Task: estimate the PET-MAD-S 1.6 (machine-learned potential) result for a neutral Mo-on-Nb antisite in NbW4Mo5 [P4/mmm] (40-atom cell, from the pure elements).
Answer: formation energy 0.24 eV

Q: What does r2SCAN meta-GGA give for a neutral ruthenium self-interstitial (Ru_i) in Sn4AgRu [Fmmm] (24-atom cell, from the pure elements)?
A: The formation energy is 0.54 eV.